At the hybrid DFT (HSE06) level, the (100) surface of Sr2Ag2NiO2Se2 (space group I4/mmm) (7.9 Å film) shows a net magnetic moment μ of 0.11 μ_B/atom.
According to DFT (PBEsol), the (100) surface of Mg3La2Co2 (space group C2/m) (9.9 Å film) has a net magnetic moment μ of 0.03 μ_B/atom.
At the hybrid DFT (HSE06) level, the (11-20) surface of BaOsF6 (space group R-3) (11.2 Å film) shows a net magnetic moment μ of 0.25 μ_B/atom.
According to DFT (LDA), the (100) face of schreibersite (Fe2NiP) (8.9 Å film) has a net magnetic moment μ of 1.13 μ_B/atom.
According to DFT (PBEsol), Co8MnAl3Ga4 (space group Pm-3m) has a net magnetic moment μ of 0.31 μ_B/atom.
At the hybrid DFT (HSE06) level, the (100) surface of MnNi5 (space group Cmmm) (3.5 Å film) shows a net magnetic moment μ of 1.46 μ_B/atom.
At the DFT (r2SCAN) level, the (11-20) face of KRuTeO6 (space group P312) (10.4 Å film) (remark: not the ground state) shows a net magnetic moment μ of 0.22 μ_B/atom.
At the DFT (LDA) level, the (11-20) face of RbIrPoO6 (space group P312) (5.5 Å film) shows a net magnetic moment μ of 0.03 μ_B/atom.
According to r²SCAN+rVV10, the (110) surface of LaTa2Fe3 (space group P4/mmm) (6.4 Å film) has a net magnetic moment μ of 0.67 μ_B/atom.
At the HSE12 level, the (0001) face of Mn2Bi3 (space group R-3c) (8.7 Å film) shows a net magnetic moment μ of 1.63 μ_B/atom.
According to DFT (r2SCAN), the (110) face of Fe3AlSi2 (space group P4/mmm) (7.8 Å film) has a net magnetic moment μ of 0.51 μ_B/atom.
According to hybrid DFT (HSE06), the (11-20) face of RuTlF6 (space group R-3m) (11.6 Å film) has a net magnetic moment μ of 0.38 μ_B/atom.
At the optB86b-vdW+SOC level, UHg2 (space group P6/mmm) shows a net magnetic moment μ of 1.01 μ_B/atom.
According to DFT (r2SCAN), the (110) face of Sc3Co2Pd (space group P4/mmm) (4.4 Å film) has a net magnetic moment μ of 0.21 μ_B/atom.
At the DFT (PBEsol) level, a (110) thin film of PtNiAl2 (about 8 Å thick, with Fe for the outermost Al) shows a net magnetic moment μ of 0.90 μ_B/atom.
At the vdW-DF-cx level, a (100) thin film of CaFe2SiP (about 8 Å thick, with Ba for the outermost Ca) shows a net magnetic moment μ of 0.34 μ_B/atom.
According to DFT (r2SCAN), CrPd3Cu3 (space group P63/m) (remark: not the ground state) has a net magnetic moment μ of 0.58 μ_B/atom.
According to hybrid DFT (HSE06), the (10-10) face of Mn3Cu4Ge2 (space group P-62m) (12.0 Å film) has a net magnetic moment μ of 1.36 μ_B/atom.
At the PBEsol+SOC level, the (100) face of PtNi3 (space group I4/mmm) (3.6 Å film) shows a net magnetic moment μ of 0.63 μ_B/atom.
According to MS-PBEl, Ti3FeCoZn (space group I4/mmm) has a net magnetic moment μ of 0.16 μ_B/atom.
According to r²SCAN+rVV10, the (11-20) surface of RbMgCrBr6 (space group P312) (13.3 Å film) has a net magnetic moment μ of 0.33 μ_B/atom.
At the hybrid DFT (HSE06) level, the (001) face of CaRuO3 (space group Pnma) (7.9 Å film) shows a net magnetic moment μ of 0.40 μ_B/atom.
According to DFT (r2SCAN), MnAlSi (space group P4/nmm) has a net magnetic moment μ of 0.63 μ_B/atom.
According to HLE17, an atomically thin sheet of HfTaV2S8 (space group P2/m) (1 layer) has a net magnetic moment μ of 0.25 μ_B/atom.